Computed values

vdW-DF-cx run on tetragonal Ta₂Se in P4/nmm finished: ρ = 13.20 g cm⁻³, energy relative to competing phases = -12 meV/atom, N(EF) = 0.63 per eV per atom
r²SCAN run on orthorhombic Zn₂PtLi₅ in Pbam finished: ρ = 5.06 g cm⁻³, energy relative to competing phases = 24 meV/atom, E_coh = 2.38 eV atom⁻¹, N(EF) = 0.32 per eV per atom
r2SCAN+rVV10 run on In5Bi3 in I4/mcm finished: ρ = 8.85 g cm⁻³, energy relative to competing phases = 54 meV/atom, E_coh = 2.58 eV atom⁻¹, N(EF) = 0.49 per eV per atom
r2SCAN+rVV10 run on rhombohedral GaNi₂Ba₂ in R3̄m finished: ρ = 5.44 g cm⁻³, energy relative to competing phases = 1 meV/atom, E_coh = 3.69 eV atom⁻¹, N(EF) = 0.77 per eV per atom
r²SCAN run on wolframite-type MgMoO4 in P2/c finished: ρ = 4.70 g cm⁻³, energy relative to competing phases = -41 meV/atom, E_coh = 5.59 eV atom⁻¹
r2SCAN+rVV10 run on tetragonal NiSi₃P₄ in I4̄2m finished: ρ = 3.22 g cm⁻³, energy relative to competing phases = -19 meV/atom, E_coh = 4.49 eV atom⁻¹
r²SCAN run on tetragonal Rh₃Sc₂Li in P4/mmm finished: ρ = 7.41 g cm⁻³, energy relative to competing phases = 29 meV/atom, E_coh = 5.09 eV atom⁻¹, N(EF) = 0.45 per eV per atom
DFT-LDA run on rhombohedral ZrUC₂ in R3̄m finished: ρ = 10.89 g cm⁻³, energy relative to competing phases = 39 meV/atom, N(EF) = 0.67 per eV per atom